DFT results

Within B2GP-PLYP-D3(BJ)//ωB97X-D3(BJ), gaseous BiI2 (name: bismuth diiodide) (remark: not checked against measurements; probably a little low, as the bonds to iodine come out too short) is found to have a vertical electron affinity of 2.06 eV and an anion vertical detachment energy of 3.33 eV.
scandium trialuminide (Pm-3m, No. 221) (at stoichiometry) was studied in RPBE + transition-state theory with r²SCAN vibrations (remark: the same calculation in r2SCAN missed its lab check on diffusion in compounds; a lower path may exist), where its Arrhenius activation energy at 300 °C of the net-transport (not tracer) diffusivity of whole formula units equals 3.58 eV, its log10 of the net-transport (not tracer) diffusivity of whole formula units in cm²/s at 100 °C equals -47.0, its log10 of the net-transport (not tracer) diffusivity of whole formula units in cm²/s at 300 °C equals -30.1 and its log10 of the net-transport (not tracer) diffusivity of whole formula units in cm²/s at 400 °C equals -25.5.